Simulation summary

Compound & Space group & Theory & Incompressibility [GPa] \\
\hline
CoPd3Ge2Si2 & P4mm & PET-OMat-S (machine-learned potential) & 142 \\
Co2 La1 Zn2 & I4/mmm, tetragonal & GGA-PBEsol & 108 \\